First-principles data

At the PW91 level, the VTiO4 (100) surface (P-42_1m) (d_slab = 4.6 Å) (remark: doubtful: it includes the strain energy of another functional's geometry) shows a surface energy of 0.75 J/m2. At the PET-MAD-S 1.6 (machine-learned potential) level, the (100) surface of C54 TiGe2 (Fddd) (6.2 Å film) shows a surface energy of 1.60 J/m2. At the PBEsol level, the epsilon-FeSi-type nickel monosilicide (001) surface (d_slab = 6.7 Å) shows a surface energy of 1.13 J/m2. At the LDA level, the Ni3PdGeSi (010) surface (P2_1/m) (d_slab = 5.6 Å) shows a surface energy of 2.31 J/m2. At the PBE level, the (001) surface of karrooite (magnesium dititanate) (Cmcm) (d_slab = 10.1 Å) shows a surface energy of 1.05 J/m2. According to PET-MAD-S 1.6 (machine-learned potential), the hexagonal close-packed silver (0001) surface (d_slab = 4.7 Å) has a surface energy of 0.90 J/m2. When Ag (Fm-3m) is measured, the mean surface energy is 1.14 J/m². According to PET-OMat-S (machine-learned potential), the tricobalt boride (001) surface (Pnma) (d_slab = 8.7 Å) has a surface energy of 2.67 J/m2. At the r2SCAN level, the AlIn2P2As (010) surface (Imm2) (d_slab = 12.4 Å) (remark: doubtful: it includes the strain energy of another functional's geometry) shows a surface energy of 0.73 J/m2.